DFT results

w-aluminium nitride, Li dopant on an Al site, charge 0, spin 1, about Cs symmetry, nucleus: Li with 4 N at 1.90 to 2.29 Å, part of the defect, 2.2 Å from the atom with the most spin | HSE06 | principal ⁷Li hyperfine value (smallest in size) -6.36 MHz | principal ⁷Li hyperfine value (middle in size) -7.52 MHz | principal ⁷Li hyperfine value (largest in size) -11.4 MHz
wurtzite gallium(III) nitride, defect pair of a Li dopant on a Ga site and a Si dopant on a Ga site, charge +1, spin 1, about C1 symmetry, nucleus: Li with 4 N at 1.93 to 2.31 Å, part of the defect, 2.23 Å from the atom with the most spin | HSE06 | principal ⁷Li hyperfine value (smallest in size) -2.36 MHz | principal ⁷Li hyperfine value (middle in size) -3.62 MHz | principal ⁷Li hyperfine value (largest in size) -7.57 MHz